Ga3AlIn2N6(10-10) slab (P31m, no. 157), t_film = 14.8 Å | HSE06@PBE | IP: 6.27 eV
Ga5PAs4 (R3m), (11-20) surface, 4.0 Å film | DFT (r2SCAN) | IP: 5.55 eV
PbS, (001) film, approx. thickness 12 Å, Sn instead of the outermost Pb | rVV10 | IP: 4.66 eV
SnS2, sheet | hybrid DFT (HSE06) | IP: 7.35 eV
wurtzite AlP(11-20) slab (P63mc, no. 186), t_film = 3.9 Å | DFT (LDA) | IP: 5.91 eV
SnSO4 (Pnma, no. 62), sheet, 2-layer-thick film | DFT (LDA) | IP: 8.38 eV
1T-HfS2 (P-3m1), sheet, 4 layers | optB88-vdW | IP: 6.55 eV
Mg3P2 (P-3m1), (11-20) surface, 10.3 Å film | DFT (PBE) | IP: 4.37 eV
AlN(10-10) slab, t_film = 8.1 Å | DFT (PBEsol) | IP: 5.72 eV [lab value: AlN (P63mc): ionisation energy = 9.5 eV (air-exposed epitaxial film, unchanged after sputter and anneal, synchrotron ARUPS)]
MgZn2Te3(11-20) slab (P3m1, no. 156), t_film = 6.5 Å | DFT (PBEsol) | IP: 5.37 eV
chalcopyrite CuGaTe2(110) slab, t_film = 8.6 Å | DFT (PBE) | IP: 4.78 eV
monoclinic GaAlO3(001) slab (C2/m, no. 12), t_film = 5.5 Å | DFT (LDA) | IP: 7.31 eV
α-quartz SiO2(0001) slab, t_film = 5.5 Å | DFT (PBE) | IP: 8.32 eV [lab value: SiO2 (amorphous): ionisation energy = 9.4 eV]
monoclinic Ag2CO3(001) slab, t_film = 9.8 Å | DFT (r2SCAN) | IP: 6.40 eV
polar orthorhombic HfO2(100) slab (Pca21, no. 29), t_film = 7.9 Å | DFT (PBE) | IP: 7.05 eV
B1 NaI(110) slab, t_film = 9.0 Å | PBE+D3(BJ) | IP: 5.69 eV [lab value: NaI (Fm-3m): ionisation energy = 7.3 eV (photoemission threshold)]